First-principles data

r2SCAN gives a (31-1)-oriented surface of Sc₃Te₂Se₂ (C2/m) a workfunction of 3.98 eV.
r2SCAN predicts that Ce3PuO8 (Cmmm) has a density of 8.23 g/cm³, a formation energy with respect to competing phases of 4 meV atom⁻¹ and a cohesive energy Ec of 6.84 eV per atom.
r²SCAN+rVV10 predicts that chalcopyrite silver indium selenide has a shear modulus G of 12.2 GPa and an elastic modulus (E) of 34.1 GPa.
r2SCAN predicts that a (0001)-oriented surface of BaPb₃O₄ (P-3m1) (remark: on (0001), nearest to Ba and O, at a higher saddle than the lowest, with the bond at 1.07 Å) has a transition-state (TS) energy for H₂ splitting at the r2SCAN level of 0.93 eV.